Calculated properties

At the r²SCAN+rVV10 level, single Sr adatom on a free-standing h-BN monolayer containing a single N vacancy (where it lands from above, in a periodic sheet of 71 atoms) shows a highest occupied molecular orbital (HOMO) energy with respect to the vacuum on the atom's side of the sheet of -3.23 eV and a LUMO energy referenced to vacuum at the atom-bearing face of -2.23 eV. According to HSE06+rVV10 on r²SCAN+rVV10 geometries, isolated Au atom on free-standing monolayer 1H-MoS2 containing a tilt grain boundary of misorientation angle 21.8° made of 5- and 7-membered rings with S-S homoelemental bonds (where it lands, in a periodic sheet of 120 atoms) (remark: the cell has a second, opposite boundary; the spin state depends on the k-mesh) has a highest occupied molecular orbital (HOMO) energy with respect to the vacuum on the atom's side of the sheet of -5.52 eV and a LUMO energy referenced to vacuum at the atom-bearing face of -5.13 eV. At the r²SCAN+rVV10 level, one Zn atom on free-standing monolayer 1H-WS2 with two neighbouring S vacancies in the upper face (where it lands from above, in a periodic sheet of 79 atoms) shows a highest occupied molecular orbital (HOMO) energy with respect to the vacuum on the atom's side of the sheet of -5.21 eV and a LUMO energy referenced to vacuum at the atom-bearing face of -4.64 eV. According to HSE06+rVV10 on r²SCAN+rVV10 geometries, single aluminum adatom on suspended monolayer GaSe without defects (where it lands, in a periodic sheet of 64 atoms) has a highest occupied molecular orbital (HOMO) energy with respect to the vacuum on the atom's side of the sheet of -3.92 eV and a LUMO energy referenced to vacuum at the atom-bearing face of -3.39 eV.